{"compound": "BaCuSeF", "space_group": "P4/nmm", "system": "(101) surface", "method": "r2SCAN", "surface energy [J/m²]": 0.5}
{"compound": "monoclinic SrZnAs2O7", "space_group": "P2_1/c", "method": "HSE06", "energy of formation [eV per atom]": -1.8}
{"compound": "trigonal GaAlN2", "space_group": "P3m1", "system": "neutral vacant Al site (VAl)", "method": "r2SCAN", "change of the net moment by a vacancy [μB]": 3}
{"compound": "Ca4CdSe5", "space_group": "R3m", "method": "HSE06", "calculated least direct gap [eV]": 2.52, "calculated band gap with spin-orbit coupling [eV]": 2.39}
{"compound": "orthorhombic MgZn", "space_group": "Pmma", "system": "(100) surface plane", "method": "r2SCAN", "surface energy [J/m²]": 0.8}
{"compound": "HoCuSeS", "space_group": "P3m1", "method": "HSE06", "remark": "4f levels left out", "calculated band gap [eV]": 2.1}
{"compound": "tetragonal NiPd3S4", "space_group": "P4_2/m", "method": "r2SCAN", "volume [Å³ per atom]": 17}
{"compound": "tetragonal CaSO4", "space_group": "I4_1/amd", "method": "r2SCAN", "density [g/cm³]": 3.05, "energy above competing phases [meV/atom]": 16, "cohesive energy [eV/atom]": 5.11, "lab value": "CaSO4 (CaSO4 II (anhydrite), Cmcm): density 2.96 g/cm³; CaSO4 (Cmcm): cohesive energy 2887.8 kJ/mol (298 K, enthalpy of atomisation at 298.15 K)"}
{"compound": "orthorhombic Mg3Ag3Au2", "space_group": "Pmmm", "method": "r2SCAN", "energy of formation [eV per atom]": -0.3}
{"compound": "orthorhombic CsI5", "space_group": "Cmcm", "system": "(010) surface plane", "method": "r²SCAN+rVV10", "surface energy [J/m²]": 0.2}
{"compound": "hexagonal NiRu5", "space_group": "P-62m", "method": "r2SCAN", "energy of formation [eV per atom]": 0.1}
{"compound": "high-temperature La2WO6", "method": "evGW0", "calculated band gap [eV]": 5.1}